## Zn6P3I2Cl, sheet
LDA results
remark: doubtful: it includes the strain energy of another functional's geometry
ΔE_mix vs. isostructural 2D Zn2PI and 2D Zn2PCl: -11.11 meV/atom